{"formula": "reaction Al(N(CH3)2)3* + ZrCp2Cl2* → Al(N(CH3)2)3Cl* + ZrCp2Cl* on Al-terminated D023-ZrAl3(110)", "xc": "rev-vdW-DF2", "Zr-Cl distance in the transition state (breaking bond) [Å]": 3.95, "Al-Cl distance in the transition state (forming bond) [Å]": 2.85, "magnitude of the transition state's imaginary frequency (rigid slab) [cm-1]": 55, "net Bader charge on the adsorbate in the transition state [e]": -1.51, "zero-point correction to the forward barrier [eV]": -0.01}